Simulation summary

single cobalt atom on the (111) face of rhodium / RPBE (remark: the same calculation in r2SCAN+rVV10 missed its lab check on metal adatoms) / adsorption energy referenced to the isolated gas-phase atom (negative if bound): -3.190 eV
fluorinated MgO(111), with 13.1 bridging F per nm², surface F atom (bonded to 3 Mg; level with the surface's top heavy atom; one of 12 alike) / r²SCAN on r²SCAN+rVV10 geometries / ground-state Bader charge of F: -0.86 e / final-state Bader charge of F, including the core-hole charge: -0.01 e
AgAuCd2 in Fm-3m, no. 225, at the r2SCAN equilibrium geometry / r²SCAN+SOC + Boltzmann transport with a constant mean free path (remark: the same calculation in r2SCAN missed its lab check; the lattice has imaginary phonons at 295 K in one or more functionals) / apparent carrier concentration from the magnitude of the mean Hall coefficient at 295 K: 11.1 ×10²² cm⁻³ / μH/λ at 295 K (mean free path λ in nm): 0.579 cm² V⁻¹ s⁻¹
β-Si3N4(0001) with 6.0 NH2 and 6.0 NH per nm², N atom (in C6H20N4Ta; bonded to 2 C and Ta; one of 3 alike) of the adsorbed product of the step N-Ta(NMe2)4* + NH3 → N-Ta(NH2)(NMe2)3* + HNMe2 (earlier: Ta(NMe2)5 binds at N-H and loses NMe2 as HNMe2), coverage 0.67 per nm² / HSE06 ΔSCF on r²SCAN+rVV10 geometries (remark: its lab check passed, but had no case like this; the product may have lower forms) / N 1s core-electron binding energy (CEBE) from the adsorbate-free substrate's vacuum level on a scale anchored to one measured line: 402.00 eV / ΔBE(N 1s) vs. the substrate peak: 1.56 eV
zincblende GaP, point defect P_{i}, charge +1, Cs symmetry, local vibrational mode: the 3rd highest of 6 found about its light atoms / HSE06 at r²SCAN's lattice (remark: further local modes may be missing) / vibrational wavenumber in the harmonic approximation using a cell with 64 sites and a single k point: 438 1/cm
Ni_2 cluster on low-cristobalite SiO2(101) with 4.9 single silanol groups per square nanometre, without surface reaction / HSE06+D3(BJ)//r²SCAN+rVV10 (remark: the same calculation in r2SCAN+rVV10 missed its lab check; may include a change of the surface itself; rests on an intact structure that is metastable against reacting with the surface) / energy of the heaped or upright form less the flat-lying form: -0.05 eV
unsupported (001) nanosheet comprising 4 cationic layers of t-HfO2 (P42/nmc), Miller indices refer to a 3.6 × 3.6 × 5.2 Å cell, 2 O per 25 Å² cell on each surface replaced by 2 F each / one-shot HSE06 on r²SCAN+rVV10 orbitals and geometries (remark: not checked against measurements; the film left that phase as it relaxed, and what it became depends on the search) / surface excess energy per unit area, averaged over the top and bottom surfaces and referenced to the crystal and free HF and H2O at 0 K: -1.258 J m-2 / relative energy (references: monoclinic P21/c bulk, free HF and free H2O, 0 K): -343.5 meV per cation / reaction energy relative to the bare film per O replaced by 2 F, consuming HF and releasing H2O (negative if favorable): -2.047 eV
ionizing collision of an electron with a free IrOCl2 molecule producing IrCl2 + O⁺ + 2e / PBE0-D3(BJ)//ωB97X-D3(BJ) (remark: not checked against measurements) / thermochemical threshold at 0 K: 18.06 eV
interstitial H in amorphous In-Zn oxide (In:Zn = 1:2), mean over sites, Fermi level at the conduction band minimum, against ½H2 / HSE06 (relaxed in HSE06) (remark: a learned potential made the glass; not checked against measurements) / E_f (q = +1): -0.94 eV
the gas-phase reaction SbMe2(vinyl) → SbMe2 + vinyl / a collision-limit estimate on PBE0-D3(BJ) (remark: not checked against measurements) / common logarithm of an upper bound on the high-pressure-limit rate constant in s⁻¹ at 200 °C: -11.3 / common logarithm of an upper bound on the high-pressure-limit rate constant in s⁻¹ at 300 °C: -6.1 / common logarithm of an upper bound on the high-pressure-limit rate constant in s⁻¹ at 400 °C: -2.4
Ru(0001) (clean surface), methoxo(methyl)bis(methylcyclopentadienyl)hafnium adsorbed on a full inhibitor layer of trimethoxy(propyl)silane (bound by Si(nPr)(OMe)3 → SiC6H15O3* + ½ H2; 1.9 per nm²), less one molecule per cell,, supercell area of 1.57 nm² / optB88-vdW//r²SCAN+rVV10 (remark: not checked against measurements) / molecular adsorption energy (negative if bound): -1.59 eV
amorphous In-Ga-Zn oxide (In:Ga:Zn = 1:3:2), Ga atom (bonded to 5 O; to 6 O without the defect; 2.15 Å from the defect) at an O vacancy (charge +2; the missing O was bonded to 2 In, 1 Ga and 1 Zn; nearest metals In at 2.1 Å, Ga at 2.2 Å, Zn at 2.5 Å, Zn at 3.6 Å and In at 3.6 Å) / r2SCAN meta-GGA (remark: not checked against measurements; a learned potential made the glass; without the cell's charged background, about 0.2 eV higher per unit of positive charge; with the core hole its sign may differ) / Ga 1s XPS binding energy shift (initial-state approximation) referenced to the mean of all Ga sites in the defect-free film: -0.02 eV / defect-induced initial-state shift in the Ga 1s binding energy of the same atom: 0.42 eV
Si-I, (Sn_{Si} + Pt_{Si}) complex, total spin moment of 0 μB in the 0 charge state and 1 μB in the -1 charge state / HISS (remark: the spin is unsure; from an extrapolated curve; such barriers missed their lab check, and real ones can be far lower) / classical barrier for electron capture at charge state 0 (configuration-coordinate diagram): 0.05 eV
a free-standing (101) film of 6 cation layers cut from rutile (P42/mnm) TiO2, 2×1 cell, with 2 HF taken up on each face per 50 Å² cell / r²SCAN+rVV10 (remark: not checked against measurements; these methods wrongly put other TiO2 phases below rutile) / total energy referenced to the bulk P42/mnm rutile phase and isolated HF molecules (T = 0 K): 41.8 meV per cation
reaction cyclo[C(CF3)CHC(CF3)OSiO]* → SiOC(CF3)(CHC(CF3)(O))* on Ir(211) / rev-vdW-DF2 (remark: not checked against measurements) / ΔrE for separately adsorbed species: 0.00 eV
HfZrO4 in Pc, no. 7, point defect Mn_{Hf}, total spin moment of 3 μB in the 0 charge state and 4 μB in the -1 charge state / HSE06 hybrid DFT / generalized coordinate change ΔQ, charge states 0/-1: 2.88 amu^½ Å / largest single-atom relaxation between charge states 0 and -1: 0.35 Å
amorphous hydrogenated silicon carbide (a-SiC:H) containing 42 at.% hydrogen (Si40C44H60 model), reaction Si-H + H2O → Si-OH + H2 of one molecule with one Si-H bond, for one reaction site picked to give a low-energy product, where H bonded to 1 Si is displaced from Si bonded to 1 H and 3 C, breaking a 1.49 Å bond / r²SCAN+rVV10 (remark: this method missed its lab check on reaction energies; the glass is a bond-switching model) / ΔE_rxn (vs. free molecule + empty glass, by-product removed to the gas phase, negative = favourable): -1.06 eV
zinc blende Al0.67Sc0.33N with La on 16.7% of the cation sites, stress-free, one quasi-random Al24Sc16La8N48 cell / DFT (PBEsol) (remark: not checked against measurements) / total energy difference with respect to the wurtzite phase: 115.4 meV per formula unit
TiAl3 in I4/mmm, no. 139, point defect Ir_{Ti} / RPBE on r²SCAN geometries (remark: not checked against measurements) / heat of solution of iridium (references: bulk Ir and bulk Ti): 0.13 eV
Zn(C2H5)2 adsorbed on Mo(110) precovered with 8.0 Cl per nm², 1.12 nm² cell / rev-vdW-DF2 (remark: this method missed its lab check on clean surfaces; the layer rearranges into a higher form than its reference, and a lower one may exist) / energy of adsorption (negative = exothermic): -0.55 eV
ScAl7N8 in Cm, no. 8, point defect Ru_{Sc}, alloy with an ordered atomic arrangement / HSE06 hybrid DFT (remark: less sure for a partly filled d or f shell; the host's gap may be too narrow) / (2+/+) double donor level above the valence band: 1.13 eV / (2+/+) double donor level below the conduction band: 4.25 eV / (+/0) donor level above the valence band: 3.09 eV / (+/0) donor level below the conduction band: 2.29 eV / (0/−) acceptor level above the valence band: 3.71 eV / (0/−) acceptor level below the conduction band: 1.66 eV
Si-N cleavage by F⁻(aq) + NH4⁺(aq) in Si(NHSiH3)3-NH2 (SiN cluster model), 3 extra explicit H2O, [preassociated etchant] = 1 M, associative alternative to the lowest-energy path found / ωB97M-V/SMD//B3LYP-D4 (remark: this method missed its lab check; ωB97M-V's Si-N barriers are far below those from measured etch rates) / Gibbs free energy barrier at 25 °C (largest rise from the reactants or any preceding minimum): 53.7 kJ/mol
the gas-phase ion-pair formation e⁻ + WCp2H → WCp2⁺ + H⁻ + e⁻ / B2GP-PLYP-D3(BJ)//ωB97X-D3(BJ) (remark: not checked against measurements) / thermochemical threshold at 0 K: 8.40 eV
gas-phase reaction Ru(CO)4(PMe3) → Ru(CO)3(PMe3) + CO / a collision-limit estimate on r²SCAN-D4//PBE0-D3(BJ) (remark: not checked against measurements) / common logarithm of an upper bound on the high-pressure-limit rate constant in s⁻¹ at 200 °C: 1.1 / common logarithm of an upper bound on the high-pressure-limit rate constant in s⁻¹ at 300 °C: 4.2 / common logarithm of an upper bound on the high-pressure-limit rate constant in s⁻¹ at 400 °C: 6.4
tetragonal (P42/nmc) ZrO2:B with B at a cation-site fraction of 12.5% and compensating V_O at an O-site fraction of 3.12%, unstressed, disorder represented by a single Zr28B4O62 quasirandom cell / r²SCAN+rVV10 (remark: the tetragonal cell is distorted, and is tetragonal only on average) / effective number of nearest neighbors of B: 3.4 / mean interatomic distance from B to its bonded neighbors: 1.457 Å / effective number of nearest neighbors of Zr: 6.2 / mean interatomic distance from Zr to its bonded neighbors: 2.125 Å / effective number of nearest neighbors of O: 2.8 / mean interatomic distance from O to its bonded neighbors: 1.989 Å
AlN (10-10) face with all top aluminum sites singly occupied by NH2 and all top nitrogen sites singly occupied by hydrogen, surface N atom (bonded to 3 Al, and to Al of the adsorbate; 1.6 Å below the adsorbate-free surface's top heavy atom) beside the adsorbed product of the step N-H* + N-AlMe2* → (N)2AlMe* + CH4 (earlier: AlMe3 monomer binds at N-H and loses Me as CH4), at a coverage of 1.08/nm² / r²SCAN+rVV10 (remark: the product may have lower forms) / shortest N–Al bond length: 1.87 Å / maximum bond distance r_max(N–Al): 1.93 Å / N–Al bond length to the adsorbate: 2.03 Å
monoclinic ZrO2 in P2_1/c, no. 14, (H_{i} + N_{O}) complex, charge +1, spin 1/2, on the O site with 3 Zr at a mean 2.09 Å, about C1 symmetry, nucleus: O with 3 Zr at 2.06 to 2.16 Å, 2.64 Å from the atom with the most spin / r²SCAN on HSE06 geometries (remark: this charge is never the stable one) / ¹⁷O quadrupole coupling constant: -1.29 MHz / spin density integrated over the atom's Voronoi cell: 0.091 electrons
ring-closed C(CH2CH3)CH2CH2CHCH adsorbed on the silicon-terminated (111) face of NiSi2 / r²SCAN+rVV10//rev-vdW-DF2 (remark: the same calculation in rev-vdW-DF2 missed its lab check) / E_form using CH4 gas and H2 gas as references: 5.80 eV
the aqueous equilibrium [Sb(OH)3] + H4SiO4 ⇌ [Sb(H3SiO4)(OH)2(H2O)], ligand, in any protonation state: silicate / PBE0-D3(BJ)/SMD//B3LYP-D4 with no outer waters (remark: not checked against measurements, and ωB97M-V/SMD's mean absolute error on binding constants is 8.1 log units) / decimal logarithm of the equilibrium constant K at 25 °C: -1.5
TiSi in Pnma, no. 62, hydrogen trapped by the titanium vacancy, 3 Ti and 4 Si around the hydrogen atom / r2SCAN meta-GGA / net Bader charge of hydrogen: -0.48 e / V_Bader(H): 5.4 Å3
bare Cu(111), inhibitor layer of HCOOH (bound by HCOOH → CHO2* + ½ H2), 1.48 nm² cell / rev-vdW-DF2//r²SCAN+rVV10 (remark: r2SCAN+rVV10 missed its lab check on layers' densities and losses) / saturation density of molecules, until sites are exhausted or further molecules bind over 0.5 eV more weakly than the first: 6.7 molecules per nm²
SiMe3(OMe) adsorbed on bare NiSi(010), in the setting Pnma, whose b is the shortest axis, 0.89 intact molecules per nm² / vdW-DF2 (remark: not checked against measurements; the thin slab distorts; the surface is metastable, as it has a lower form) / adsorption energy, defined as E(adsorbate/surface) − E(surface) − E(free adsorbate): -0.47 eV